Computed values

crystal, functional, remark, activation barrier from the adsorbed reactant [eV]
decomposition of chemisorbed or physisorbed AlClF to surface-bound AlF and Cl on Al/Rh-terminated RhAl(110), RPBE//rev-vdW-DF2, -, 0.34
dissociation of adsorbed BH₂F into adsorbed BHF and H on Ru(0001), rev-vdW-DF2, this method missed its lab check; a bond is so stretched that an adsorbate may be little more than its pieces; a reactant or product has no intact minimum, 0.09
ZnCl* dissociation to Zn* and Cl* on the W(110) surface, RPBE//rev-vdW-DF2, the saddle is mainly another motion than the bond's breaking, 0.04
CCCC* dissociation to CCC* and C* over Si-terminated tetragonal MoSi₂ (112), optB88-vdW//rev-vdW-DF2, the same calculation in rev-vdW-DF2 missed its lab check, 1.71